DFT results

Crystal, Space group, Theory, Result
Tl2CrCl3F, Cmmm, r2SCAN+U+rVV10, largest spin moment within a sphere 3.04 μB
Ni5Pt2Cu2, C2/m, r2SCAN with spin–orbit coupling, magnetic anisotropy constant 1.04 MJ/m³; magnetic anisotropy energy 0.14 meV per magnetic atom; magnetic anisotropy field 5.6 T; magnetic hardness parameter 2.47; bound on the energy product 43 kJ/m³